Computed values

(0001) facet of LaF₃, reaction La(NMe3)* + 3 F* → La vacancy + LaF3(NMe3)(g) at a top La atom (originally bonded to 9 F), 1.33 nm² surface cell
functional: HSE06-D3(BJ)//r2SCAN+rVV10
remark: not checked against measurements
ΔE_des of the etch product: 5.78 eV

β-Ga₂O₃(010) slab with a fluorinated surface holding 11.6 F per nm², reaction Ga(N2H4)2* + 3 F* → Ga vacancy + GaF3(N2H4)2(g) at a top Ga atom (originally bonded to 3 F and 2 O), 1.37 nm² surface cell
functional: rev-vdW-DF2//r2SCAN+rVV10
remark: not checked against measurements; a state may be metastable; the surface is metastable, as it has a lower form
ΔE_des of the etch product: 4.58 eV

fluorinated (111) surface of cubic bixbyite In₂O₃, 3.4 F atoms/nm², reaction InH* + 2 F* → In vacancy + InHF2(g) at a top In atom (originally bonded to 3 O and 3 F), 1.78 nm² surface cell
functional: r2SCAN+rVV10
remark: not checked against measurements; a state may be metastable
ΔE_des of the etch product: 5.07 eV

(001) facet of CuCl₂, reaction Cu(OCH3)* + Cl* → Cu vacancy + CuCl(OCH3)(g) at a top Cu atom (originally bonded to 4 Cl), 1.67 nm² surface cell
functional: rev-vdW-DF2//r2SCAN+rVV10
remark: not checked against measurements; a lower magnetic state may exist; its electronic state is in doubt
ΔE_des of the etch product: 3.03 eV

fluorinated alpha-Al₂O₃(0001), 10.2 F/nm², reaction Al(HCOO)2* + F* → Al vacancy + AlF(HCOO)2(g) at a top Al atom (originally bonded to 3 F and 3 O), for a reconstructed variant of the surface, lateral cell area 1.37 nm²
functional: ωB97M-V//r2SCAN+rVV10
remark: not checked against measurements; the starting site has a lower form; the surface has many rebuilt forms, and lower ones may exist
ΔE_des of the etch product: 5.95 eV

(01-12) facet of InF₃, reaction In(CH3)3* → In vacancy + In(CH3)3(g) at a top In atom (originally bonded to 6 F), 1.17 nm² surface cell
functional: r2SCAN+rVV10
remark: not checked against measurements; a state may be metastable
ΔE_des of the etch product: 1.96 eV

chlorinated monoclinic HfO₂(-111) surface at a Cl coverage of 9.2 nm⁻², reaction Hf(py)* + 4 Cl* → Hf vacancy + HfCl4(py)(g) (py = pyridine) at a top Hf atom (originally bonded to 4 O and 3 Cl), 1.31 nm² surface cell
functional: RPBE//r2SCAN+rVV10
remark: not checked against measurements; includes the strain of a crowded layer; may include a rearrangement of the surface
ΔE_des of the etch product: 0.00 eV

glassy HfF₄, reaction HfI* + 3 F* → Hf vacancy + HfF3I(g) at a top Hf atom (originally bonded to 6 F), 1.39 nm² surface cell
functional: ωB97M-V//r2SCAN+rVV10
remark: not checked against measurements; one site of one small amorphous model
ΔE_des of the etch product: 3.07 eV

fluorinated (10-10)-oriented wurtzite ZnO, fluorine areal density 11.9×10¹⁴ cm⁻², reaction Zn(dmae)* + F* → Zn vacancy + ZnF(dmae)(g) (dmae = 2-dimethylaminoethoxide) at a top Zn atom (originally bonded to 4 F and 1 O), 1.34 nm² surface cell
functional: r2SCAN+rVV10
remark: not checked against measurements; the surface is metastable, as it has a lower form
ΔE_des of the etch product: 3.39 eV

hexacoordinate site on the (01-12) face of GaF₃, reaction Ga(hfac)* + 2 F* → Ga vacancy + GaF2(hfac)(g) at a top Ga atom (originally bonded to 6 F), 2.01 nm² surface cell
functional: HSE06-D3(BJ)//r2SCAN+rVV10
remark: not checked against measurements
ΔE_des of the etch product: 4.00 eV

α-AlF₃(01-12) carrying one AlF₃ adspecies, reaction Al(CO)2* + 3 F* → AlF3(CO)2(g) at the added Al atom (originally bonded to 5 F), 1.92 nm² surface cell
functional: HSE06-D3(BJ)//r2SCAN+rVV10
remark: not checked against measurements; a state may be metastable
ΔE_des of the etch product: 2.09 eV

(100) facet of LiF, reaction Li(CH3CN)* + F* → Li vacancy + LiF(CH3CN)(g) at a top Li atom (originally bonded to 5 F), 1.18 nm² surface cell
functional: r2SCAN+rVV10
remark: not checked against measurements
ΔE_des of the etch product: 3.70 eV

Co(0001) with an adatom, reaction CoCl2(NH3)* → CoCl2(NH3)(g) at the added Co atom (originally bonded to 3 Co), 1.31 nm² cell
functional: r2SCAN+rVV10
remark: not checked against measurements; a state may be metastable
ΔE_des of the etch product: 3.38 eV

LaCl3(10-10), reaction La(THF)* + 3 Cl* → La vacancy + LaCl3(THF)(g) at a top La atom (originally bonded to 8 Cl), 1.96 nm² cell
functional: rev-vdW-DF2//r2SCAN+rVV10
remark: not checked against measurements
ΔE_des of the etch product: 4.39 eV

SnF4(001), reaction Sn(hfac)* + 3 F* → Sn vacancy + SnF3(hfac)(g) at a top Sn atom (originally bonded to 6 F), 1.65 nm² cell
functional: ωB97M-V//r2SCAN+rVV10
remark: not checked against measurements
ΔE_des of the etch product: 4.14 eV

(100) facet of AgCl, reaction Ag(NMe2)* → Ag vacancy + Ag(NMe2)(g) at a top Ag atom (originally bonded to 4 Cl), 1.81 nm² surface cell
functional: HSE06-D3(BJ)//r2SCAN+rVV10
remark: not checked against measurements; includes a rearrangement of the surface; the whole slab distorted, so it may not be the real surface
ΔE_des of the etch product: 3.03 eV

fluorinated (-111) facet of m-HfO₂ carrying 18.3 F per square nanometre, reaction Hf(OCH3)4* → Hf vacancy + Hf(OCH3)4(g) at a top Hf atom (originally bonded to already come out onto the surface, 6.3 Å from its site, and has 6 F), for a reconstructed variant of the surface, lateral cell area 1.31 nm²
functional: r2SCAN+rVV10
remark: not checked against measurements; includes a rearrangement of the surface; the surface has many rebuilt forms, and lower ones may exist; the surface is metastable, as it has a lower form
ΔE_des of the etch product: 4.12 eV

β-ZrF₄(100) plus one ZrF₄ formula unit, reaction Zr(CH3)4* → Zr(CH3)4(g) at the added Zr atom (originally bonded to 6 F), 1.54 nm² surface cell
functional: RPBE//r2SCAN+rVV10
remark: not checked against measurements
ΔE_des of the etch product: -0.06 eV

YF3(010), reaction Y(NMe2)* + 2 F* → Y vacancy + YF2(NMe2)(g) at a top Y atom (originally bonded to 8 F), 1.66 nm² cell
functional: RPBE//r2SCAN+rVV10
remark: not checked against measurements
ΔE_des of the etch product: 2.89 eV

(100) crystal face of the δ form of ZnCl₂, reaction Zn(NMe2)* + Cl* → Zn vacancy + ZnCl(NMe2)(g) at a top Zn atom (originally bonded to 4 Cl), 1.82 nm² surface cell
functional: r2SCAN+rVV10
remark: not checked against measurements
ΔE_des of the etch product: 3.19 eV

NiCl2(10-14), reaction NiH2* → Ni vacancy + NiH2(g) at a top Ni atom (originally bonded to 5 Cl), 1.44 nm² cell
functional: HSE06-D3(BJ)//r2SCAN+rVV10
remark: not checked against measurements; another spin state is close in energy; includes a rearrangement of the surface
ΔE_des of the etch product: 2.87 eV

glassy ZrF₄, reaction ZrCl3* + F* → Zr vacancy + ZrFCl3(g) at a top Zr atom (originally bonded to 6 F), 1.39 nm² surface cell
functional: rev-vdW-DF2//r2SCAN+rVV10
remark: not checked against measurements; a state may be metastable; one site of one small amorphous model
ΔE_des of the etch product: 1.44 eV

CoCl₂(10-14) with an extra CoCl₂ formula unit, reaction Co(CH3)* + Cl* → CoCl(CH3)(g) at the added Co atom (originally bonded to 4 Cl), 1.49 nm² surface cell
functional: HSE06-D3(BJ)//r2SCAN+rVV10
remark: not checked against measurements; another spin state is close in energy
ΔE_des of the etch product: 1.50 eV

MgCl2(10-14), reaction Mg(PMe3)2* + 2 Cl* → Mg vacancy + MgCl2(PMe3)2(g) at a top Mg atom (originally bonded to 5 Cl), 1.56 nm² cell
functional: rev-vdW-DF2//r2SCAN+rVV10
remark: not checked against measurements; a state may be metastable
ΔE_des of the etch product: 2.35 eV